Simulation summary

Within r²SCAN, a C DB backed by three Si atoms near the interface of SiO$_{2}$ with the polar faces of 4H-SiC, interface model 3 (0.7 Å into the 4H-SiC from interface 2, the C face, (000-1), of 4H-SiC against SiO2, total charge 0, reaction: C• + H2 → C-H + H) (remark: one path at one site in one model; the same calculation in HSE06 missed its lab check) is found to have an energy of the reaction-path starting point relative to the neutral dangling bond and H$_{2}$ at infinite separation of 0.08 eV, a saddle-point energy relative to the neutral dangling bond and H$_{2}$ at infinite separation of 0.39 eV, an E$_{FS}$ − E(DB⁰) − E(H$_{2}$, gas) of 0.23 eV and a reaction energy for infinitely separated reactants and products of 0.24 eV.